First-principles data

| formula | symmetry | system | theory | remark | result |
|---|---|---|---|---|---|
| product complex of the gas-phase ligand exchange Co(tmeda)Cl2 + AlH3 → CoH(tmeda)Cl + AlH2Cl | - | quartet; tmeda: tetramethylethylenediamine | ωB97X-D3(BJ) | - | d(Al–Cl) for the bond formed by the reaction 2.15 Å; MBO(Al–Cl) for the bond formed during the reaction 1.01 |
| vacant O site with 2 N occupying 2 adjacent O sites, near the amorphous HfO2/amorphous In2O3 interface | - | 2.0 Å from interface 1 on the amorphous HfO2 side | TASK | one site in one model; a nearby site is lower; a lower state of another sort isn't counted; includes a wider rearrangement of the stack; an unsure charge correction; the same calculation in HSE06 missed its lab check | ε(+4/+3) − E_VBM, a-In2O3 0.34 eV |
| CH3O adlayer on the Al/Co-terminated CoAl(110) surface | - | periodic surface cell of 0.91 square nanometres | optB88-vdW//rev-vdW-DF2 | not checked against measurements; the surface itself rearranges; the program warned about an electronic state | integral formation energy per adsorbate at 12.1 nm⁻² coverage, vs. CH4(g), H2O(g) and H2(g) 0.58 eV |
| m-hafnium(IV) oxide | - | H-Al pair (H(i)–Al(Hf)), charge -2, C1 symmetry, local vibrational mode: the highest of 3 | DFT (r2SCAN) | - | proportion of the vibrational mode's kinetic energy localised on the hydrogen of the defect 0.97; fractional contribution to the kinetic energy of the mode from one oxygen atom located 2.12 Å from the defect hydrogen 0.02 |
| AlCl3 adsorbed on the (10-10) face of β-Si3N4 carrying 4.5 × 10¹⁴ cm⁻² NH2 and 4.5 × 10¹⁴ cm⁻² NH | - | not dissociated, surface concentration 0.76E14 cm-2 | RPBE-D3//r2SCAN+rVV10 | not checked against measurements; counts from the monomer, though the vapour can be largely dimers | adsorption energy, defined as E(adsorbate/surface) − E(surface) − E(free adsorbate) -2.42 eV |
| amorphous gallium-zinc oxide (2:1 Ga:Zn) | - | Ga atom (bonded to 4 O at 1.82 to 1.91 Å), sample 2, generated by quenching, no defect introduced | HSE06 on r2SCAN geometries | such values missed their lab check; a learned potential made the glass | C_Q (e²qQ/h) of ⁷¹Ga 23.1 MHz |
| the reaction Ru(EtCp)(dmpd)* → Ru(cyclo[C(CHCH3)CHCHCHCH])(dmpd)* + H* on Ru(0001) precovered with 0.6 dmpd per nm² | - | 1.59 nm² cell, dmpd: 2,4-dimethylpentadienyl | r2SCAN+rVV10//rev-vdW-DF2 | the same calculation in rev-vdW-DF2 missed its lab check on clean surfaces' barriers | reaction barrier measured from the adsorbed reactant 0.33 eV |
| the reaction TiF4* + H* → TiF3* + HF* on Si-terminated C49-TiSi2(021) (axes a < c < b) | - | - | RPBE//rev-vdW-DF2 | only an estimate, as no saddle converged | energy barrier measured from the isolated adsorbed reactants 1.96 eV |
| interstitial metal atom, Bi, in organosilicate low-k dielectric (SiCOH) with [CH3]/[Si] = 2/3 | - | charge state 0, averaged over the lowest-energy site in each cell | PBEsol on r2SCAN geometries | not checked against measurements; the glass is a bond-switching model | E_sol vs. bulk Bi 2.72 eV; incorporation energy relative to an isolated Bi atom -0.19 eV |
| monoclinic zirconium(IV) oxide | P21/c | Hg atom occupying a Zr lattice site (Hg(Zr)), total magnetic moment 1 μB for q = -1 and 0 μB for q = -2 | DD-r2SCAN | one charge is never the lowest (negative U); the host also self-traps holes; such values missed their lab check | photon energy of vertical emission on hole capture at charge -2, if radiative 0.84 eV; vertical optical transition energy for hole ionization at q = -1 2.67 eV |
| diamond cubic Si | Fd-3m | S on Si's site next to interstitial Cl, net spin 0 μB at charge +1 and 1 μB at charge 0 | DFT (r2SCAN) | it has rearranged away from the named sites; one vibration describes it poorly; such values missed their lab check | Huang–Rhys S of the final charge state +1 after a vertical transition at the geometry of charge state 0 19; effective mode energy in charge state +1, one-dimensional +1/0 configuration coordinate 21 meV; effective mode energy in charge state 0, one-dimensional +1/0 configuration coordinate 12 meV; photoluminescence linewidth at 0 K for recombination of a valence-band hole with the defect in charge state 0 0.04 eV |
| CHNH adsorbed on the Al/Sc-terminated Al3Sc(111) surface | - | - | rev-vdW-DF2 | this method missed its lab check | formation energy w.r.t. CH4(g) + NH3(g) + H2(g) 0.86 eV |
| amorphous gallium-zinc oxide (1:1 Ga:Zn) | - | O atom (bonded to 3 Ga at 1.83 to 2.00 Å), sample 2, generated by quenching, no defect introduced | LAK on r2SCAN geometries | such values missed their lab check; a learned potential made the glass | NQCC C_Q for ¹⁷O -2.43 MHz |
| Ge–Si bond scission in aqueous GeH2(SiH3)-SiH3, a molecular model of SiGe, by H2O with the aid of H3PO4 | - | microsolvated by 3 additional H2O, c(etchant) = 1 mol/L, direct path without an adduct | PBE0-D3(BJ)/SMD//B3LYP-D4 | this method missed its lab check | ΔG_RC relative to isolated reactants (T = 25 °C) 30.1 kJ mol⁻¹; Gibbs free energy of the transition state (Ge–O formation, Ge–Si cleavage and H transfer) relative to the separated reactants at 25 °C 201.9 kJ mol⁻¹; G(product complex) − G(separated reactants) at 25 °C 42.0 kJ mol⁻¹ |
| anatase-phase TiO2 with 2 Ti replaced by La and 2 O replaced by F in a cell of 8 formula units | - | most stable configuration found, cell and ions fully relaxed, P-1 symmetry, ideal anatase axes (a ≤ b) | PBEsol on r2SCAN+rVV10 geometries | not checked against measurements; the anatase cell is partly reconstructed | average titanium Born charge along a 5.66 e; mean Born charge of titanium in the b direction 6.03 e; average c-axis Born charge of titanium 5.57 e; average lanthanum Born charge along a 4.12 e; mean Born charge of lanthanum in the b direction 4.46 e; average c-axis Born charge of lanthanum 4.55 e |
| the reaction CFO* → CO* + F* on Ir(111) | - | - | r2SCAN+rVV10//rev-vdW-DF2 | not checked against measurements | reaction energy E_rxn, non-interacting separate adsorbates -0.68 eV |